Simulation summary

Compound; Space group; System; Theory; Remark; Result
orthorhombic LaPt₂Cu₃ (001); Cmmm, #65; a half layer of LaCu₂ termination above Pt₂Cu; r2SCAN; -; E_vac − EF 3.4 eV
triclinic BiFeOTe₂ (001); P1, #1; Te termination above Fe; r2SCAN; -; E_vac − EF 5.1 eV
Sc2Mg3Cu2; Cmmm; neutral Cu vacancy, Cu-rich; r2SCAN; -; "defect formation energy (no ionic relaxation) 1.34 eV; change in total magnetic moment 0.0 μB"
tetragonal Ag₂GaBS₄ (110); I4̄, #82; S termination above AgB, from the bulk band edges; r2SCAN; -; ionisation energy 6.0 eV
triclinic ZnAl₂Se₃S (001); P1, #1; a half layer of Al termination above Se, from the bulk band edges; HSE06; -; conduction band minimum below the vacuum level 4.6 eV
hexagonal GaN; -; Sn–Si defect pair (Sn_Ga–Si_Ga); r2SCAN; at or just beyond a band edge in HSE06; transition level (+2/0) above Ev 2.60 eV
monoclinic HfZrS₆; Pm, #6; interstitial S (Sᵢ) diffusion, path: the easiest; r²SCAN+rVV10 on a learned potential's paths; -; activation energy for migration 0.63 eV
FeB-type TiSi; Pnma; dilute Ni solute; r2SCAN; it replaces Si; "ΔH_soln (at solute saturation) 1.32 eV; solute misfit volume 0.0 Å³ per solute atom"
tetragonal CsNaTe; P4/nmm, #129; Tm substitutional on Na, in the growth limit that most favours this defect; r²SCAN+rVV10 with HSE06 band edges; further charges may be stable; defect formation energy with EF halfway between the VBM and CBM -0.21 eV
wurtzite AlN; -; S–Li defect pair (S_N–Li_Al); PBE0; -; "double donor level (+2/+1) above Ev 0.79 eV; donor level (+1/0) above Ev 1.20 eV; acceptor level (0/-1) above Ev 1.69 eV"
triclinic HfZrO₄ (111); P1̄, #2; O termination above O and O, from the bulk band edges; HSE06; -; ionisation energy 7.9 eV
M-LiTa₃O₈; -; F substitutional on O, 8f site at (0.15, 0.05, 0.06); r²SCAN with HSE06 band edges; further charges may be stable; "no. of unpaired electrons for defect charge +1 0.00; no. of unpaired electrons for defect charge 0 1"
monoclinic Ca₂Zn₃Ga (010); Cm, #8; Ca₂Zn₃Ga termination above Ca₂Zn₃Ga; r2SCAN; -; average surface stress (fxx + fyy)/2 (positive in tension) 1.0 N/m
β-Li₃BN₂; -; vacant N site, Wyckoff 4e, x = 0.49, y = 0.2, z = 0.13; r²SCAN with HSE06 band edges; further charges may be stable; "ZPL for capture of a valence-band hole (initial charge state 0) 3.52 eV; relaxation energy for hole capture in charge state 0 0.99 eV; average phonon energy for hole capture in charge state 0 79 meV; lower bound on the HR factor for hole capture at charge 0 12.5; crossing-point barrier for nonradiative multiphonon hole capture by the center in charge state 0 1.62 eV; PL peak position for radiative hole capture by the 0 charge state 2.53 eV"
CuBSeS; Cc; (20-1) surface, ending in Se over B and, on the other side, ending in CuS over B; r2SCAN; -; "surface energy averaged over both terminations 0.31 J/m2; energy separation of unfilled surface states below the conduction-band bottom 0.51 eV; mean direction-averaged surface stress (tensile positive) 1.5 N/m"
Ba3P2Se8; P21/c; Ba vacancy, site 4e at 0.42 0.52 0.33; r²SCAN+rVV10 with HSE06 band edges; further charges may be stable; "transition level (+2/0) above Ev 0.27 eV; transition level (+2/0) below Ec 1.76 eV; double acceptor level (-1/-2) above Ev 0.67 eV; double acceptor level (-1/-2) below Ec 1.36 eV"